Simulation summary

Task: estimate the r2SCAN+rVV10 result for an SnS-type monolayer of PbSnS2 (Sn and S above, Pb and S below) (uniform polarization reversal at fixed lattice, s is the path length over all atoms) (remark: not checked against measurements).
Answer: energy relative to the start at s = 0.1 Å 7.4 meV per 4-atom cell, energy relative to the start at s = 0.21 Å 18.4 meV per 4-atom cell, energy relative to the start at s = 0.28 Å 22.6 meV per 4-atom cell, energy relative to the start at s = 0.38 Å 23.6 meV per 4-atom cell, energy relative to the start at s = 0.44 Å 22.9 meV per 4-atom cell and energy relative to the start at s = 0.52 Å 18.8 meV per 4-atom cell